Relaxed structures from a DFT study of the etch step *Ni + *Br → NiBr(g) (the Ni is an adatom, and takes Br from the terrace) on Ni(111) with 1.2 Br per nm² on its terrace

They can include metastable forms and reference structures, such as a clean host or a free molecule. Learned potentials proposed many of the starting structures, and made any amorphous part.

A slab (1 Br and 65 Ni atoms, net moment 51 μB), relaxed in r2SCAN+rVV10 with the first 32 atoms held:
66
Lattice="9.8011 0 0 -4.9006 8.488 0 0 0 20" pbc="T T F"
Ni 0 1.415 6
Ni 2.45 1.415 6
Ni 4.901 1.415 6
Ni 7.351 1.415 6
Ni -1.225 3.537 6
Ni 1.225 3.537 6
Ni 3.675 3.537 6
Ni 6.126 3.537 6
Ni -2.45 5.659 6
Ni 0 5.659 6
Ni 2.45 5.659 6
Ni 4.901 5.659 6
Ni -3.675 7.781 6
Ni -1.225 7.781 6
Ni 1.225 7.781 6
Ni 3.675 7.781 6
Ni 1.225 0.707 8.001
Ni 3.675 0.707 8.001
Ni 6.126 0.707 8.001
Ni 8.576 0.707 8.001
Ni 0 2.829 8.001
Ni 2.45 2.829 8.001
Ni 4.901 2.829 8.001
Ni 7.351 2.829 8.001
Ni -1.225 4.951 8.001
Ni 1.225 4.951 8.001
Ni 3.675 4.951 8.001
Ni 6.126 4.951 8.001
Ni -2.45 7.073 8.001
Ni 0 7.073 8.001
Ni 2.45 7.073 8.001
Ni 4.901 7.073 8.001
Ni 0.008 0 9.994
Ni 2.451 0 9.995
Ni -1.201 2.115 10.028
Ni 1.23 2.121 10
Ni 3.66 2.115 10.029
Ni 6.13 2.12 9.986
Ni -2.441 4.239 9.989
Ni 0.009 4.24 9.982
Ni 2.45 4.24 9.981
Ni 4.901 4.239 9.99
Ni -3.671 6.38 10.021
Ni -1.22 6.364 9.987
Ni 1.23 6.358 9.984
Ni 3.68 6.364 9.986
Ni 0.004 8.481 9.999
Ni 2.456 8.481 9.998
Ni -0.028 1.428 12.016
Ni 2.49 1.429 12.02
Ni 4.921 1.413 11.981
Ni 7.342 1.413 11.979
Ni -1.231 3.541 11.994
Ni 3.692 3.542 11.995
Ni 6.131 3.532 11.976
Ni 1.231 3.556 11.976
Ni -2.441 5.641 11.972
Ni 4.903 5.641 11.973
Ni -0.009 5.664 11.977
Ni 2.472 5.664 11.978
Ni -3.669 7.732 12.011
Ni -1.192 7.763 11.962
Ni 1.231 7.777 12.001
Ni 3.654 7.762 11.963
Ni 1.232 4.994 13.765
Br 1.228 0.674 13.972

A slab (1 Br and 65 Ni atoms, net moment 51.1 μB), relaxed in r2SCAN+rVV10 with the first 32 atoms held:
66
Lattice="9.8011 0 0 -4.9006 8.488 0 0 0 20" pbc="T T F"
Ni 0 1.415 6
Ni 2.45 1.415 6
Ni 4.901 1.415 6
Ni 7.351 1.415 6
Ni -1.225 3.537 6
Ni 1.225 3.537 6
Ni 3.675 3.537 6
Ni 6.126 3.537 6
Ni -2.45 5.659 6
Ni 0 5.659 6
Ni 2.45 5.659 6
Ni 4.901 5.659 6
Ni -3.675 7.781 6
Ni -1.225 7.781 6
Ni 1.225 7.781 6
Ni 3.675 7.781 6
Ni 1.225 0.707 8.001
Ni 3.675 0.707 8.001
Ni 6.126 0.707 8.001
Ni 8.576 0.707 8.001
Ni 0 2.829 8.001
Ni 2.45 2.829 8.001
Ni 4.901 2.829 8.001
Ni 7.351 2.829 8.001
Ni -1.225 4.951 8.001
Ni 1.225 4.951 8.001
Ni 3.675 4.951 8.001
Ni 6.126 4.951 8.001
Ni -2.45 7.073 8.001
Ni 0 7.073 8.001
Ni 2.45 7.073 8.001
Ni 4.901 7.073 8.001
Ni 2.462 0.005 10.001
Ni 4.899 -0.001 9.998
Ni -1.219 2.12 9.985
Ni 1.251 2.112 10.02
Ni 3.678 2.12 10.002
Ni 6.11 2.111 10.022
Ni -2.444 4.24 9.988
Ni 0.009 4.239 9.982
Ni 2.455 4.238 9.971
Ni 4.901 4.239 9.987
Ni -1.212 6.376 10.032
Ni 1.229 6.363 9.986
Ni 3.678 6.361 9.99
Ni 6.126 6.361 10.001
Ni -4.891 8.486 9.993
Ni 2.45 8.483 9.992
Ni -0.012 1.411 11.975
Ni 2.419 1.434 12.041
Ni 4.94 1.429 12.023
Ni 7.369 1.414 11.978
Ni -1.226 3.531 11.972
Ni 1.205 3.535 11.973
Ni 6.142 3.542 11.978
Ni 3.691 3.56 11.965
Ni -2.454 5.639 11.983
Ni 0.011 5.641 11.987
Ni 2.456 5.682 11.969
Ni 4.904 5.657 11.991
Ni -1.222 7.73 12.017
Ni -3.699 7.76 11.97
Ni 1.259 7.769 11.964
Ni 3.683 7.786 11.979
Ni 2.443 4.276 13.758
Br 3.707 0.659 13.989

A slab (1 Br and 65 Ni atoms, net moment 51 μB), relaxed in r2SCAN+rVV10 with the first 32 atoms held:
66
Lattice="9.8011 0 0 -4.9006 8.488 0 0 0 20" pbc="T T F"
Ni 0 1.415 6
Ni 2.45 1.415 6
Ni 4.901 1.415 6
Ni 7.351 1.415 6
Ni -1.225 3.537 6
Ni 1.225 3.537 6
Ni 3.675 3.537 6
Ni 6.126 3.537 6
Ni -2.45 5.659 6
Ni 0 5.659 6
Ni 2.45 5.659 6
Ni 4.901 5.659 6
Ni -3.675 7.781 6
Ni -1.225 7.781 6
Ni 1.225 7.781 6
Ni 3.675 7.781 6
Ni 1.225 0.707 8.001
Ni 3.675 0.707 8.001
Ni 6.126 0.707 8.001
Ni 8.576 0.707 8.001
Ni 0 2.829 8.001
Ni 2.45 2.829 8.001
Ni 4.901 2.829 8.001
Ni 7.351 2.829 8.001
Ni -1.225 4.951 8.001
Ni 1.225 4.951 8.001
Ni 3.675 4.951 8.001
Ni 6.126 4.951 8.001
Ni -2.45 7.073 8.001
Ni 0 7.073 8.001
Ni 2.45 7.073 8.001
Ni 4.901 7.073 8.001
Ni 0.001 0.013 10.03
Ni 2.451 0.001 9.992
Ni -1.215 2.122 9.999
Ni 1.225 2.128 10.004
Ni 3.676 2.124 9.987
Ni 6.133 2.126 9.998
Ni -2.434 4.23 10.03
Ni 0.011 4.234 10.004
Ni 2.437 4.231 10.014
Ni 4.902 4.244 9.973
Ni -1.219 6.358 9.992
Ni 1.231 6.357 9.986
Ni 3.68 6.36 9.973
Ni 6.126 6.361 9.978
Ni 0.007 8.487 9.999
Ni 2.462 8.484 9.998
Ni 0.006 1.367 12.021
Ni 2.487 1.391 11.961
Ni 4.905 1.408 11.98
Ni 7.326 1.393 11.97
Ni 3.696 3.52 11.974
Ni 6.118 3.537 11.996
Ni -1.256 3.555 12.02
Ni -2.45 5.669 11.973
Ni 0.003 5.693 11.962
Ni 2.451 5.676 11.972
Ni 4.923 5.665 11.97
Ni -3.66 7.766 11.973
Ni -1.219 7.778 11.98
Ni 1.227 7.779 11.98
Ni 3.677 7.764 12
Ni 1.272 3.557 12.058
Ni 3.688 4.957 13.754
Br -0.022 2.809 13.985

A slab (64 Ni atoms, net moment 50.6 μB), relaxed in r2SCAN+rVV10 with the first 32 atoms held:
64
Lattice="9.8011 0 0 -4.9006 8.488 0 0 0 20" pbc="T T F"
Ni 0 1.415 6
Ni 2.45 1.415 6
Ni 4.901 1.415 6
Ni 7.351 1.415 6
Ni -1.225 3.537 6
Ni 1.225 3.537 6
Ni 3.675 3.537 6
Ni 6.126 3.537 6
Ni -2.45 5.659 6
Ni 0 5.659 6
Ni 2.45 5.659 6
Ni 4.901 5.659 6
Ni -3.675 7.781 6
Ni -1.225 7.781 6
Ni 1.225 7.781 6
Ni 3.675 7.781 6
Ni 1.225 0.707 8.001
Ni 3.675 0.707 8.001
Ni 6.126 0.707 8.001
Ni 8.576 0.707 8.001
Ni 0 2.829 8.001
Ni 2.45 2.829 8.001
Ni 4.901 2.829 8.001
Ni 7.351 2.829 8.001
Ni -1.225 4.951 8.001
Ni 1.225 4.951 8.001
Ni 3.675 4.951 8.001
Ni 6.126 4.951 8.001
Ni -2.45 7.073 8.001
Ni 0 7.073 8.001
Ni 2.45 7.073 8.001
Ni 4.901 7.073 8.001
Ni -1.219 2.118 9.994
Ni 1.232 2.118 9.993
Ni 3.682 2.118 9.993
Ni 6.132 2.118 9.993
Ni -2.444 4.24 9.993
Ni 0.006 4.24 9.993
Ni 2.457 4.24 9.993
Ni 4.908 4.24 9.993
Ni -3.669 6.362 9.994
Ni -1.219 6.362 9.993
Ni 1.231 6.363 9.993
Ni 3.682 6.363 9.993
Ni -4.894 8.484 9.993
Ni -2.444 8.484 9.993
Ni 0.006 8.484 9.994
Ni 2.457 8.484 9.993
Ni 0.008 1.41 11.977
Ni 2.458 1.41 11.977
Ni 4.908 1.41 11.978
Ni 7.358 1.41 11.977
Ni -1.217 3.532 11.977
Ni 1.233 3.533 11.979
Ni 3.683 3.532 11.976
Ni 6.133 3.532 11.977
Ni -2.442 5.653 11.978
Ni 0.008 5.654 11.977
Ni 2.458 5.654 11.977
Ni 4.908 5.654 11.978
Ni -3.668 7.777 11.978
Ni -1.218 7.776 11.977
Ni 1.233 7.776 11.978
Ni 3.683 7.776 11.977

A molecule (1 Br and 1 Ni atoms, net moment 1 μB), relaxed in r2SCAN+rVV10:
2
pbc="F F F"
Ni 0.952 0.502 -0.118
Br -0.952 -0.502 0.118

A slab (1 Br and 65 Ni atoms, net moment 51.2 μB), relaxed in r2SCAN+rVV10 with the first 32 atoms held:
66
Lattice="9.8011 0 0 -4.9006 8.488 0 0 0 20" pbc="T T F"
Ni 0 1.415 6
Ni 2.45 1.415 6
Ni 4.901 1.415 6
Ni 7.351 1.415 6
Ni -1.225 3.537 6
Ni 1.225 3.537 6
Ni 3.675 3.537 6
Ni 6.126 3.537 6
Ni -2.45 5.659 6
Ni 0 5.659 6
Ni 2.45 5.659 6
Ni 4.901 5.659 6
Ni -3.675 7.781 6
Ni -1.225 7.781 6
Ni 1.225 7.781 6
Ni 3.675 7.781 6
Ni 1.225 0.707 8.001
Ni 3.675 0.707 8.001
Ni 6.126 0.707 8.001
Ni 8.576 0.707 8.001
Ni 0 2.829 8.001
Ni 2.45 2.829 8.001
Ni 4.901 2.829 8.001
Ni 7.351 2.829 8.001
Ni -1.225 4.951 8.001
Ni 1.225 4.951 8.001
Ni 3.675 4.951 8.001
Ni 6.126 4.951 8.001
Ni -2.45 7.073 8.001
Ni 0 7.073 8.001
Ni 2.45 7.073 8.001
Ni 4.901 7.073 8.001
Ni 2.46 0 10
Ni -1.219 2.125 9.999
Ni 1.233 2.119 9.979
Ni 3.679 2.134 10.02
Ni 6.128 2.121 9.995
Ni -2.447 4.241 9.998
Ni 0.006 4.249 9.985
Ni 2.462 4.237 9.991
Ni 4.892 4.235 10.02
Ni -3.671 6.357 10
Ni -1.217 6.361 9.985
Ni 1.224 6.359 9.985
Ni 3.682 6.361 9.979
Ni -4.896 8.486 9.992
Ni 0.004 8.486 9.999
Ni 2.45 8.481 9.999
Ni 1.197 3.512 11.931
Ni 2.458 5.695 11.931
Ni 0 1.404 11.972
Ni 2.448 1.395 11.974
Ni 4.913 1.402 11.98
Ni 7.357 1.411 11.981
Ni -1.224 3.536 11.999
Ni 6.143 3.532 11.98
Ni -2.438 5.657 11.978
Ni 0.009 5.654 12.009
Ni 4.916 5.671 11.974
Ni -3.669 7.777 11.982
Ni -1.218 7.771 11.978
Ni 1.226 7.78 11.999
Ni 3.685 7.785 11.972
Ni 3.678 3.535 12.11
Ni 1.473 4.81 13.775
Br 3.372 3.709 14.541

A slab (1 Br and 65 Ni atoms, net moment 51.2 μB), relaxed in r2SCAN+rVV10 with the first 32 atoms held:
66
Lattice="9.8011 0 0 -4.9006 8.488 0 0 0 20" pbc="T T F"
Ni 0 1.415 6
Ni 2.45 1.415 6
Ni 4.901 1.415 6
Ni 7.351 1.415 6
Ni -1.225 3.537 6
Ni 1.225 3.537 6
Ni 3.675 3.537 6
Ni 6.126 3.537 6
Ni -2.45 5.659 6
Ni 0 5.659 6
Ni 2.45 5.659 6
Ni 4.901 5.659 6
Ni -3.675 7.781 6
Ni -1.225 7.781 6
Ni 1.225 7.781 6
Ni 3.675 7.781 6
Ni 1.225 0.707 8.001
Ni 3.675 0.707 8.001
Ni 6.126 0.707 8.001
Ni 8.576 0.707 8.001
Ni 0 2.829 8.001
Ni 2.45 2.829 8.001
Ni 4.901 2.829 8.001
Ni 7.351 2.829 8.001
Ni -1.225 4.951 8.001
Ni 1.225 4.951 8.001
Ni 3.675 4.951 8.001
Ni 6.126 4.951 8.001
Ni -2.45 7.073 8.001
Ni 0 7.073 8.001
Ni 2.45 7.073 8.001
Ni 4.901 7.073 8.001
Ni 0.003 0.001 10.001
Ni -1.217 2.129 9.997
Ni 1.232 2.115 9.977
Ni 3.681 2.125 9.995
Ni 6.136 2.121 9.995
Ni -2.434 4.238 9.998
Ni 0.002 4.239 9.972
Ni 4.909 4.242 10.001
Ni 2.455 4.25 10.006
Ni -3.668 6.359 10
Ni -1.222 6.366 9.977
Ni 1.239 6.357 10.004
Ni 3.668 6.355 10.02
Ni -2.444 8.485 9.991
Ni 0.011 8.481 9.995
Ni 2.458 8.486 10.001
Ni 1.241 3.497 11.924
Ni -0.019 5.681 11.923
Ni 0.01 1.409 11.988
Ni 2.461 1.405 11.971
Ni 4.912 1.413 11.982
Ni 7.363 1.421 11.983
Ni -1.212 3.536 12.024
Ni 3.701 3.522 11.981
Ni 6.144 3.532 11.982
Ni -2.443 5.658 11.986
Ni 4.922 5.655 11.981
Ni -3.666 7.779 11.981
Ni -1.221 7.784 11.97
Ni 1.232 7.798 11.98
Ni 3.691 7.79 11.983
Ni 2.458 5.655 12.108
Ni 0.322 4.424 13.775
Br 2.221 5.512 14.552

A slab (1 Br and 65 Ni atoms, net moment 51.2 μB), relaxed in r2SCAN+rVV10 with the first 32 atoms held:
66
Lattice="9.8011 0 0 -4.9006 8.488 0 0 0 20" pbc="T T F"
Ni 0 1.415 6
Ni 2.45 1.415 6
Ni 4.901 1.415 6
Ni 7.351 1.415 6
Ni -1.225 3.537 6
Ni 1.225 3.537 6
Ni 3.675 3.537 6
Ni 6.126 3.537 6
Ni -2.45 5.659 6
Ni 0 5.659 6
Ni 2.45 5.659 6
Ni 4.901 5.659 6
Ni -3.675 7.781 6
Ni -1.225 7.781 6
Ni 1.225 7.781 6
Ni 3.675 7.781 6
Ni 1.225 0.707 8.001
Ni 3.675 0.707 8.001
Ni 6.126 0.707 8.001
Ni 8.576 0.707 8.001
Ni 0 2.829 8.001
Ni 2.45 2.829 8.001
Ni 4.901 2.829 8.001
Ni 7.351 2.829 8.001
Ni -1.225 4.951 8.001
Ni 1.225 4.951 8.001
Ni 3.675 4.951 8.001
Ni 6.126 4.951 8.001
Ni -2.45 7.073 8.001
Ni 0 7.073 8.001
Ni 2.45 7.073 8.001
Ni 4.901 7.073 8.001
Ni 0.003 0 10
Ni 7.36 -0.001 9.999
Ni -1.216 2.134 10.019
Ni 1.23 2.119 9.979
Ni 3.683 2.125 9.999
Ni 6.137 2.121 9.996
Ni -2.429 4.236 10.019
Ni 0.001 4.238 9.993
Ni 2.457 4.25 9.986
Ni 4.91 4.241 9.998
Ni -3.668 6.357 9.999
Ni -1.22 6.362 9.979
Ni 1.24 6.359 9.985
Ni 3.679 6.361 9.986
Ni -2.442 8.486 9.993
Ni 0.013 8.482 10
Ni 1.271 3.513 11.931
Ni 0.009 5.697 11.929
Ni 0.021 1.394 11.973
Ni 2.466 1.405 11.972
Ni 4.91 1.411 11.982
Ni 7.357 1.403 11.981
Ni 3.692 3.535 11.997
Ni 6.128 3.533 11.98
Ni -2.448 5.672 11.972
Ni 2.456 5.653 12.013
Ni 4.905 5.656 11.977
Ni -3.666 7.776 11.982
Ni -1.217 7.787 11.972
Ni 1.242 7.781 12.002
Ni 3.685 7.771 11.98
Ni -1.208 3.536 12.11
Ni 0.976 4.809 13.775
Br -0.908 3.684 14.539
